Simulation summary

We ran r2SCANh on hafnium incorporated on the ruthenium sublattice in RuAl2 in I4/mmm, #139 (1-in-9 replacement) (remark: doubtful: the moment doesn't fit the electron count, so bands are partly filled on this k-mesh) and found that its computed E_LUMO − E_HOMO is 0.000 eV, its net spin magnetisation per cell is 3.25 μB and its largest single-site spin moment (m_max) is 0.832 μB. We ran BEEF-vdW on a neutral Rh-on-Bi antisite in La5Rh2Bi in Fmmm (32-atom cell) and found that its computed E_LUMO − E_HOMO is 0.000 eV. We ran r2SCAN+D3(BJ) on antimony incorporated on the sulfur sublattice (site 2 of 5) in Hf2Sn2S5Se3 in Pm, #6 (1-in-10 replacement) and found that its computed E_LUMO − E_HOMO is 0.000 eV. We ran HSE06 on phosphorus incorporated on the tin sublattice in antiperovskite Ba3SnO in Pm-3m, #221 (1-in-7 replacement) and found that its computed E_LUMO − E_HOMO is 0.000 eV. When Ge3Ga2Si31 in Fmm2, #42 (large pair separation) is calculated with LDA, the computed E_LUMO − E_HOMO is 0.000 eV. When rhodium incorporated on the platinum sublattice in PtAgO2 in C2/m, #12 (1-in-6 replacement) is calculated with N12, the computed E_LUMO − E_HOMO is 0.000 eV. When cadmium incorporated on the aluminum sublattice (site 1 of 3) in Al3B3P4As2 in Cm, #8 (1-in-6 replacement) is calculated with PBEsol, the computed E_LUMO − E_HOMO is 0.000 eV. We ran r2SCAN+D3(BJ)-ATM on nitrogen incorporated on the oxygen sublattice (site 1 of 2) in Ca2VO3 in Immm, #71 (1-in-24 replacement) and found that its computed E_LUMO − E_HOMO is 0.699 eV. When niobium incorporated on the tin sublattice in rocksalt tin selenide in Fm-3m, #225 (25% Nb doping) is calculated with HSE06 (remark: doubtful: the moment doesn't fit the electron count, so bands are partly filled on this k-mesh), the computed E_LUMO − E_HOMO is 0.000 eV, the net spin magnetisation per cell is 1.25 μB and the largest single-site spin moment (m_max) is 0.919 μB. When selenium incorporated on the sulfur sublattice in MgZn3S4 in I-42m, #121 (1-in-16 replacement) is calculated with vdW-DF3-opt1, the computed E_LUMO − E_HOMO is 2.167 eV. When a neutral interstitial hydrogen atom in SnSi2 in P2/m, #10 (24-atom supercell) is calculated with HSE06, the computed E_LUMO − E_HOMO is 0.000 eV. We ran HSE06+D3(BJ) on arsenic incorporated on the sulfur sublattice (site 3 of 5) in Mo4S5Se2Te in P3m1, #156 (1-in-15 replacement) and found that its computed E_LUMO − E_HOMO is 0.000 eV. We ran r2SCAN on a neutral manganese antisite on the lanthanum site in orthorhombic lanthanum manganite (40-atom supercell) and found that its computed E_LUMO − E_HOMO is 0.000 eV. We ran PBEsol+SOC on a neutral selenium antisite on the sodium site (site 2 of 2) in Na2BeGeSe4 in I-4, #82 (32-atom supercell) and found that its computed E_LUMO − E_HOMO is 0.000 eV. When copper incorporated on the nickel sublattice in rutile nickel fluoride (1-in-8 replacement) is calculated with HSE06, the computed E_LUMO − E_HOMO is 3.892 eV, the net spin magnetisation per cell is 1 μB and the largest single-site spin moment (m_max) is 1.792 μB. We ran revPBE0 on the neutral tellurium vacancy (next to 3 Cd and 3 Pb) in Pb4CdSTe4 in C2/m, #12 (30-atom supercell) and found that its computed E_LUMO − E_HOMO is 0.827 eV.